Computed values

[r2SCAN + T-matrix and Boltzmann transport] 4H-silicon carbide, Pt replacing Si (Pt_Si), 4H, hexagonal silicon site, +2 charge state, defect density 1e20 cm⁻³, electron-phonon scattering neglected (remark: this method missed its lab check on dopants that give free carriers): average phonon-defect relaxation rate 1/τ at 2 THz, mass mismatch only = 4.2 ns⁻¹, average phonon-defect relaxation rate 1/τ at 3 THz, mass mismatch only = 54 ns⁻¹, average phonon-defect relaxation rate 1/τ at 4 THz, mass mismatch only = 760 ns⁻¹, average phonon-defect relaxation rate 1/τ at 6 THz, mass mismatch only = 130 ns⁻¹, average phonon-defect relaxation rate 1/τ at 8 THz, mass mismatch only = 62 ns⁻¹, average phonon-defect relaxation rate 1/τ at 12 THz, mass mismatch only = 68 ns⁻¹
[HSE06 (partly with r2SCAN force constants) + T-matrix and Boltzmann transport] β-silicon nitride in P6₃/m, Sb replacing Si (Sb_Si), +1 charge state, 1 × 10²⁰ defects per cm³, excluding phonon scattering by free carriers (remark: the same calculation in r2SCAN missed its lab check on dopants that give free carriers; this method makes the pure crystal's conductivity far too high): average phonon-defect relaxation rate 1/τ at 2 THz, mass mismatch only = 1.9 ns⁻¹, average phonon-defect relaxation rate 1/τ at 3 THz, mass mismatch only = 19 ns⁻¹, average phonon-defect relaxation rate 1/τ at 4 THz, mass mismatch only = 76 ns⁻¹, average phonon-defect relaxation rate 1/τ at 6 THz, mass mismatch only = 190 ns⁻¹, average phonon-defect relaxation rate 1/τ at 8 THz, mass mismatch only = 89 ns⁻¹, average phonon-defect relaxation rate 1/τ at 12 THz, mass mismatch only = 66 ns⁻¹
[r2SCAN + T-matrix and Boltzmann transport] sapphire (alumina), Si replacing Al (Si_Al), +1 charge state, 1 × 10²⁰ defects per cm³, excluding phonon scattering by free carriers (remark: this method missed its lab check on dopants that give free carriers): average phonon-defect relaxation rate 1/τ at 2 THz, mass mismatch only = 0.00012 ns⁻¹, average phonon-defect relaxation rate 1/τ at 3 THz, mass mismatch only = 0.00066 ns⁻¹, average phonon-defect relaxation rate 1/τ at 4 THz, mass mismatch only = 0.0023 ns⁻¹, average phonon-defect relaxation rate 1/τ at 6 THz, mass mismatch only = 0.019 ns⁻¹, average phonon-defect relaxation rate 1/τ at 8 THz, mass mismatch only = 0.12 ns⁻¹, average phonon-defect relaxation rate 1/τ at 12 THz, mass mismatch only = 0.19 ns⁻¹
[HSE06 (partly with r2SCAN force constants) + T-matrix and Boltzmann transport] c-indium oxide, C replacing O (C_O), q = -1, 1 unpaired spin, defect density 1e20 cm⁻³, without phonon-carrier scattering (remark: the same calculation in r2SCAN missed its lab check on dopants that give free carriers; leaves out scattering by the defect's spin or reorientation; the change in the bonds probably reaches beyond the atoms calculated): average phonon-defect relaxation rate 1/τ at 0.5 THz, mass mismatch only = 1.7e-05 ns⁻¹, average phonon-defect relaxation rate 1/τ at 1 THz, mass mismatch only = 0.00026 ns⁻¹, average phonon-defect relaxation rate 1/τ at 1.5 THz, mass mismatch only = 0.0013 ns⁻¹, average phonon-defect relaxation rate 1/τ at 2 THz, mass mismatch only = 0.0038 ns⁻¹, average phonon-defect relaxation rate 1/τ at 3 THz, mass mismatch only = 0.014 ns⁻¹, average phonon-defect relaxation rate 1/τ at 4 THz, mass mismatch only = 0.017 ns⁻¹